First-principles data

According to rev-vdW-DF2//r2SCAN+rVV10, the reaction O-H* + HfCp(NMe2)3 → O-Hf(C5H5)(NMe2)2* + HNMe2 (HfCp(NMe2)3 = (cyclopentadienyl)tris(dimethylamido)hafnium) at a full inhibitor layer of (dimethylamino)trimethylsilane (bound by SiMe3(NMe2) + H* → SiC3H9* + C2H7N; 2.5 per nm²) on amorphous HfO2 with 6.7 OH per nm² (1.19 nm² cell) (remark: not checked against measurements; a surface atom is drawn up, over an unknown barrier; an unconfirmed saddle; one patch of a glass that a learned potential made) has a TS energy relative to separated reactants of 1.43 eV, an energy barrier with respect to the adsorbed state of 2.15 eV and a ΔE‡ shift of the TS level by the inhibitor (inhibited − uninhibited, best site on each) of 2.83 eV.
At the r2SCAN+rVV10 level, the reaction [C5H8O2]H* + RuO4 → [C5H8O2]ORuO2(OH)* at a full inhibitor layer of pivalic acid (bound by tBuCOOH + NH2* → C5H9O2* + NH3; 3.4 per nm²) on a-Si3N4 with an areal density of 4.3 per nm² for NH2 and 4.3 per nm² for NH (surface cell area 1.16 nm²) (remark: not checked against measurements; an unconfirmed saddle; its edge-sharing tetrahedra may be unusually reactive; one patch of a glass that a learned potential made; the slab has a lower form) shows a TS energy relative to separated reactants of 0.93 eV.